Formula & Space group & Case & Functional & Remark & Result \\
\hline
SnGeSSe3 & #156 & -2.4% biaxial (0001) strain at constant perpendicular cell length & PBE+D3(BJ) & - & E_strain 13.67 meV/atom; mean in-plane stress (negative in compression) -4.029 GPa \\
GeSSe & #9 & uniaxially strained by -2% along [001] & PBEsol & - & E_strain 1.206 meV/atom; uniaxial stress σ (positive in tension) -0.746 GPa \\
Sr2MgB2O6 & C2/m & -0.75% biaxial strain in the (010) plane & MACE-MPA-0 (machine-learned potential) & - & E_strain 0.846 meV/atom; mean in-plane stress (negative in compression) -1.589 GPa \\
3C-silicon carbide & - & biaxially strained by +2% in the (001) plane & PBEsol & - & E_strain 10.41 meV/atom; mean in-plane stress (negative in compression) 8.052 GPa \\
wurtzite CuI & P63mc & +1% uniaxial strain along [0001] & MS2 & - & E_strain 0.539 meV/atom; uniaxial stress σ (positive in tension) 0.655 GPa \\
HfTiSi2O8 & #47 & biaxially strained by -3% in the (010) plane & r2SCAN & doubtful & E_strain 41.03 meV/atom \\
AlVSe4 & #82 & +2.4% biaxial (001) strain at constant perpendicular cell length & PBEsol & - & E_strain 2.757 meV/atom; mean in-plane stress (negative in compression) 0.787 GPa \\
kieserite-type MgH2SeO5 & - & +3% strain along [010], no Poisson relaxation & PET-OMat-S (machine-learned potential) & - & E_strain 2.481 meV/atom; uniaxial stress σ (positive in tension) 2.316 GPa \\
AlGaP2 & #156 & +2% biaxial (0001) strain at constant perpendicular cell length & PET-MAD-S 1.6 (machine-learned potential) & - & E_strain 9.948 meV/atom; mean in-plane stress (negative in compression) 3.750 GPa \\
cubic cobalt(II,III) oxide & - & uniaxially strained by -1.5% along [001] & PET-MAD-S 1.6 (machine-learned potential) & - & E_strain 0.439 meV/atom; uniaxial stress σ (positive in tension) -1.055 GPa \\
InAlO3 & #155 & +2% biaxial (10-10) strain at constant perpendicular cell length & PBEsol & - & E_strain 10.43 meV/atom; mean in-plane stress (negative in compression) 8.100 GPa \\
MnFeNi2 & #119 & uniaxially strained by +0.75% along [100] & PET-OMat-S (machine-learned potential) & not the ground state & E_strain 0.261 meV/atom; uniaxial stress σ (positive in tension) 1.057 GPa \\
MoV3O8 & C2/m & +0.75% biaxial strain in the (001) plane & SevenNet-l3i5 (machine-learned potential) & - & E_strain 3.403 meV/atom; mean in-plane stress (negative in compression) 0.605 GPa \\
ZrTiVN & P-6m2 & -3% biaxial strain in the (0001) plane, other dimensions held & PET-OMAD-S (machine-learned potential) & - & E_strain 31.76 meV/atom; mean in-plane stress (negative in compression) -12.97 GPa \\
Hf2ZrSi3N8 & P1 & +2% biaxial strain in the (010) plane, other dimensions held & MACE-MPA-0+D3(BJ) (machine-learned potential) & - & E_strain 9.874 meV/atom; mean in-plane stress (negative in compression) 6.517 GPa \\
ZrSnSe4 & #164 & biaxially strained by -2.4% in the (0001) plane & MACE-MPA-0+D3(BJ) (machine-learned potential) & - & E_strain 11.77 meV/atom; mean in-plane stress (negative in compression) -3.299 GPa \\
CoAgZn2 & P4/mmm & -0.5% biaxial strain in the (001) plane & PET-MAD-S 1.6 (machine-learned potential) & - & E_strain 0.127 meV/atom; mean in-plane stress (negative in compression) -0.310 GPa \\
cuprous oxide & #224 & +2.4% biaxial (111) strain at constant perpendicular cell length & rigid-ion Morse (force field) & - & E_strain 10.21 meV/atom; mean in-plane stress (negative in compression) 4.941 GPa \\
Cu2ClBr & #156 & +1.6% biaxial (0001) strain at constant perpendicular cell length & PET-MAD-S 1.6 (machine-learned potential) & - & E_strain 3.805 meV/atom; mean in-plane stress (negative in compression) 1.759 GPa \\
cubic perovskite potassium niobate & - & uniaxially strained by -1.2% along [111] & r2SCAN & - & E_strain 1.637 meV/atom; uniaxial stress σ (positive in tension) -3.195 GPa \\
Li2PbSn & #123 & uniaxially strained by -3% along [110] & PBE & doubtful & E_strain 2.893 meV/atom \\
Ni3Cu & I4/mmm & -3% uniaxial strain along [110] & SevenNet-l3i5 (machine-learned potential) & - & E_strain 7.318 meV/atom; uniaxial stress σ (positive in tension) -7.415 GPa \\
Ba2ZrTiO6 & #123 & biaxially strained by -1.5% in the (001) plane & PBE & - & E_strain 6.941 meV/atom; mean in-plane stress (negative in compression) -5.143 GPa \\
GeSi3 & #187 & biaxially strained by +1.5% in the (11-20) plane & optB88-vdW & - & E_strain 5.503 meV/atom; mean in-plane stress (negative in compression) 2.756 GPa \\